Compound  Symmetry  Case  Theory  Remark  Result
Sn₃Ge₂Si  No. 119  (100) slab, 4.3 Å film, hydrogen-capped  HSE06  -  E_vac − E_VBM 5.26 eV
Al₈P₆AsSb  No. 38  neutral As_{P} center (site 3 of 3), 32-atom cell  GW (G₀W₀@PBE)  -  calculated largest energy gap near the Fermi level 1.511 eV; calculated E_LUMO − E_HOMO 1.511 eV
Sn₂Au₂CuAg  No. 67  (010) slab, 6.6 Å film  LDA  doubtful  DOS within ~0.2 eV of E_F 0.287 states/eV per atom
Pt₂Fe₂V  No. 12  (100) slab, 8.9 Å film  r²SCAN  doubtful  DOS within ~0.2 eV of E_F 0.704 states/eV per atom; spin polarization P close to the Fermi level -44.70 %; max. atomic spin moment m_s 3.206 μB
Al₂MgO₄  No. 63  Zn_{Mg} center, 1 in 6  r²SCAN  -  substitutional energy 3.01 eV
Sc4IrCu2Al  R-3m  Pd substituting for Cu, 1 in 8  r²SCAN  -  unit-cell parameter a 4.625 angstrom; length of lattice vector c 22.82 angstrom; average nearest-neighbor distance at the 14-coordinate dopant site 3.044 angstrom; volumetric strain based on volume per atom 0.340 %
Ti₅Te₄  No. 87  (101) slab, 10.3 Å film  LDA  -  E_vac − E_F 3.78 eV
W4Ta7Mo5  P-43m  -  r²SCAN  -  reflectance R at λ = 589 nm 51.04 %
MgSc3Ru2  P4/mmm  -  r2SCAN+rVV10  -  DOS within ~0.4 eV of E_F 0.547 states/eV per atom
LiCN  No. 62  Mg_{Li} center, 1 in 16  HSE06  -  calculated largest energy gap near the Fermi level 6.134 eV; calculated E_LUMO − E_HOMO 0.932 eV; total spin magnetic moment of the cell 1 μB; max. atomic spin moment m_s 0.057 μB
Fe₂LaSi  -  thin (112̄0)-oriented layer, about 8 Å thick (on the ordered crystal's own axes), with Os for the outermost Fe  HSE06  -  magnetic moment 0.66 μB/atom
In₃Ag₂Au₅  No. 15  -  r2SCAN+SOC  doubtful: it includes the strain energy of another functional's geometry  heat of formation -0.13 eV atom⁻¹
Cu₃AsS₄  No. 215  P_{Cu} center, 1 in 12  vdW-DF3-opt2  doubtful: it includes the strain energy of another functional's geometry  substitutional energy 0.94 eV
Zn₂Pd₃NiLa₄  No. 8  -  PBEsol  -  V/N 21.5 Å³ per atom
Cd₂Zn₂S₃Se  No. 25  -  WC  -  V/N 22.5 Å³ per atom
In₆P₅As  No. 5  -  PBEsol  -  CBM effective mass 0.03 m_0
ZnPb₃STe₃  No. 38  Br_{S} center, 1 in 4  r²SCAN  -  unit-cell parameter a 4.484 angstrom; unit-cell parameter b 11.96 angstrom; length of lattice vector c 9.832 angstrom; average nearest-neighbor distance at the 4-coordinate dopant site 3.078 angstrom; volumetric strain based on volume per atom 1.194 %
Al₉LaCa₂  No. 166  Mg_{Ca} center, 1 in 8  r²SCAN  -  DOS within ~0.4 eV of E_F 0.411 states/eV per atom
SnGeSSe  No. 11  -  r2SCAN+rVV10  doubtful  CBM effective mass 0.22 m_0
Ga3AlN3As  Pm  neutral As interstitial, 32-atom cell, from the pure elements  PBEsol  -  E_f 3.58 eV
AuTa₁₄S₂  No. 148  N_{S} center, 1 in 4  r²SCAN  -  unit-cell parameter a 7.430 angstrom; length of lattice vector c 18.19 angstrom; average nearest-neighbor distance at the 6-coordinate dopant site 2.298 angstrom; volumetric strain based on volume per atom -1.263 %
CaBa₃S₄  No. 65  -  HSE06  -  V/N 30.4 Å³ per atom
TaGa₂SbO₈  No. 65  neutral Vac_{O} center (next to 2 Ga and 1 Ta), 24-atom cell  HSE06  -  calculated largest energy gap near the Fermi level 2.815 eV; calculated E_LUMO − E_HOMO 0.000 eV
Pd₂Ca₃  No. 127  -  HSE06  -  calculated E_g 0.00 eV